{"compound": "HfPdCuIn", "space_group": "F4̄3m, #216", "system": "(110) plane strained biaxially by +4.5%", "method": "SevenNet-l3i5 (machine-learned potential)", "E(ε) − E(0) [meV atom⁻¹]": 28.51, "mean biaxial stress (tension positive) [GPa]": 5.543}